DFT results

* CaPdGe₃ in Pm3̄n, (211) surface: DFT-PBEsol surface energy γ 0.79 J m-2
* Ba6ScAl4IrO15 in Pc, (100) surface, another cut: DFT (r2SCAN) (remark: perhaps lowered by a distortion) surface energy γ 1.09 J m-2
* TaNb₂O₆ in P4̄2₁m, (100) surface: DFT (r2SCAN) surface energy γ 1.27 J m-2
* Ni(NO₃)₂ in P1̄, (11̄0) surface: r2SCAN+U+rVV10 surface energy γ 0.31 J m-2
* cubic perovskite SrTaO₃ in Pm3̄m, (221) surface: r2SCAN+rVV10 surface energy γ 1.49 J m-2
* Rb₂PdGeO₄ in P4₂/m, (112) surface: DFT (r2SCAN) surface energy γ 0.70 J m-2
* Li₂NH in Pnma, (301) surface: DFT (r2SCAN) surface energy γ 0.51 J m-2
* Zr₅Ge₃O₁₆ in C2, (010) surface: DFT (r2SCAN) surface energy γ 1.20 J m-2